DFT results

* pair of neutral Kr and Os atoms in vacuum, lowest electronic state found, relative to the separate atoms: scalar-relativistic r2SCAN (remark: not checked against measurements) interatomic potential at 0.35 Å 9311.9 eV, interatomic potential at 0.4 Å 6394.9 eV, interatomic potential at 0.45 Å 4512.1 eV, interatomic potential at 0.5 Å 3215.1 eV, interatomic potential at 0.6 Å 1687.5 eV, interatomic potential at 0.7 Å 957.8 eV
* an isolated pair of neutral Mg and I atoms, lowest electronic state found, relative to the separate atoms: scalar-relativistic Hartree-Fock (remark: not checked against measurements) interatomic potential at 1.1 Å 76.83 eV, interatomic potential at 1.2 Å 53.31 eV, interatomic potential at 1.3 Å 37.67 eV, interatomic potential at 1.4 Å 26.69 eV, interatomic potential at 1.5 Å 18.66 eV, interatomic potential at 1.6 Å 12.68 eV
* pair of neutral Re and Pt atoms in vacuum, lowest electronic state found, relative to the separate atoms: scalar-relativistic MP2 (remark: not checked against measurements; lacks spin-orbit coupling, which matters here; less sure, as one determinant describes the pair poorly) interatomic potential at 2.2 Å -3.100 eV
* pair of neutral K and Mo atoms in vacuum, lowest electronic state found, relative to the separate atoms: scalar-relativistic Hartree-Fock (remark: not checked against measurements) interatomic potential at 1.2 Å 61.36 eV, interatomic potential at 1.3 Å 43.30 eV, interatomic potential at 1.4 Å 30.86 eV, interatomic potential at 1.5 Å 22.02 eV, interatomic potential at 1.6 Å 15.91 eV, interatomic potential at 1.8 Å 8.709 eV